Calculated properties

SCAN+rVV10 run on VO2 [Pbcn] finished: reflectance at 589 nm = 13.00 %, RI at 589 nm = 1.887, extinction coefficient κ (λ = 589 nm) = 0.585, RI at 193 nm = 1.891, extinction coefficient κ (λ = 193 nm) = 1.244 [experiment: VO2 (P21/c): refractive index = 2.76 (at 3400 nm)]
r²SCAN run on tetragonal Cd6NiMn [No. 139], under 12 GPa finished: total magnetic moment per atom = 0.00 μB per atom
EAM (force field) run on hexagonal PtCo3 [No. 187] finished: cell volume per atom = 12.0 Å3/atom
OFR2 run on monoclinic SnHgAg2STe3 [No. 8], +1.6% (010) biaxial strain finished: strain energy per atom = 2.818 meV per atom, average in-plane stress (tensile positive) = 0.989 GPa
TM run on V3Mo5 [Im-3m] finished: formation energy per atom = -0.11 eV/atom
PBEsol run on rhombohedral SrLi2Hg2P2 [No. 166] finished: formation energy per atom = -0.43 eV/atom
PBEsol run on rhombohedral CsIF6 [No. 166] (remark: doubtful) finished: hole conductivity effective mass (directional harmonic mean) = 5.238 m₀
PBEsol run on cubic WLuBa2O6 [No. 225] finished: D_calc = 8.503 g/cc, average distance from each atom to its closest neighbor = 2.180 angstrom, a = 8.291 angstrom, mean distance between the barium site and the 5 closest atoms = 2.933 angstrom
LDA run on WHfSSe2Te [P3m1] finished: calculated band gap Eg = 0.00 eV
r2SCAN+rVV10 run on MnPS3 [C2/m] finished: cell volume per atom = 20.3 Å3/atom
mTASK run on B2S2O9 [C2], +1% biaxial strain in the (001) plane finished: hole conductivity effective mass (directional harmonic mean) = 2.856 m₀
r²SCAN run on Zn2P2O7 [P21/c] finished: formation energy per atom = -2.23 eV/atom [experiment: Zn2P2O7 (C2/c): formation enthalpy = -600 kcal/mol (single crystal, 298.15 K)]
v2-sregTM run on tetragonal Ni4Pd3Pt [No. 139] finished: electronic density of states near the Fermi level (within about 0.2 eV) = 1.270 states/eV per atom, spin polarization near EF = -72.51 %, largest single-site spin moment (m_max) = 0.818 μ_B
r²SCAN run on tetragonal Mg3BeS4 [No. 121], using the BeCd3S4 cell parameters finished: B0 = 48 GPa
WC run on epsilon-Co3N, in the ferromagnetic phase finished: total magnetic moment per atom = 0.64 μB per atom
PET-OMat-S (machine-learned potential) run on MnFeCoNi9 [P4mm] finished: modulus of rigidity (Hill average) = 92.55 GPa, VRH Young's modulus = 236.0 GPa, C11 = 248.3 GPa, C12 = 137.5 GPa, C13 = 138.4 GPa, C33 = 248.1 GPa